Simulation summary

Task: estimate the r²SCAN+rVV10 result for MnRe$_2$O$_8$ in #164 (remark: not the ground state).
Answer: atomic volume 16 Å^3/atom

Q: What does PET-OMAD-S (machine-learned potential) give for Zr$_8$In$_4$Cd$_3$Ga in #139 (-1.5% uniaxial deformation along [001])?
A: The atomic volume is 20 Å^3/atom.

Task: estimate the PET-OMAD-S (machine-learned potential) result for Ta$_2$WN$_3$ in #143 (-1.5% isotropic strain within the (0001) plane).
Answer: atomic volume 11 Å^3/atom

Q: What does DFT (r2SCAN) give for Sr$_3$HfTiO$_7$ in #107 (+0.75% isotropic strain within the (110) plane)?
A: The atomic volume is 14 Å^3/atom.